Within MACE-MPA-0+D3(BJ) (machine-learned potential), tetragonal Ga5As2Sb3 in I-4m2 is found to have a V/N of 26.3 Å3/atom.